DFT results

At the PBEsol level, Co3 Pu1 in R$\bar{3}$m ((0001)-plane biaxial strain: +1.5%) (remark: doubtful) shows a mean atomic volume of 13.6 Å³ per atom.
At the HISS level, C1 Co1 Ga1 Mo1 in P$\bar{6}$m2 (remark: without LO-TO splitting) shows a highest Γ-point phonon frequency of 636 1/cm.
According to LDA, Co1 La1 Pt1 Si2 in P4/nmm (ferromagnetic order) has a net spin moment of 0.08 μB per atom.
At the MACE-MPA-0 (machine-learned potential) level, Al2 K2 S1 Se3 in Pm shows a heat of formation of -1.17 eV atom⁻¹.
According to HISS, FeNi2Ga in P4/mmm has a calculated bandgap of 0.00 eV.
At the GAM level, Al1 Ga6 P1 Sb6 in Imm2 shows a mean atomic volume of 29.6 Å³ per atom.
According to PBEsol, O6 Sc1 Ta1 Zr1 in P4$_2$nm (at p = 5 GPa) has a mean atomic volume of 11.8 Å³ per atom.
At the SCAN+rVV10 level, TiNb2Si2 in P4/mbm (-2.25% biaxial strain in the (001) plane, other dimensions held) shows an average DOS within approximately ±0.2 eV of the Fermi level of 0.249 states/eV per atom.
At the PBEsol level, CsCl-type HfRu (under uniaxial strain of +3% in the [111] direction) shows a lowest ω$_{opt}$(Γ) (< 0 if imaginary) of 156.7 1/cm.
According to r²SCAN, zinc monosulfide in P3m1 has an effective mass of electrons of 0.20 m₀. As measured, ZnS (phase not stated) has an electron mass of 0.28 m_e (at Γ).
At the TASK level, Br7 Nb3 Te1 in P3m1 (remark: doubtful) shows a directionally averaged hole effective mass (harmonic mean) of 3.568 m₀.
At the MACE-MPA-0 (machine-learned potential) level, Al8 Nb1 Ti3 in Cm (under uniaxial strain of +1% in the [010] direction) shows an E(ε) − E(0) of 0.580 meV/atom and a uniaxial stress (tension positive) of 1.175 GPa.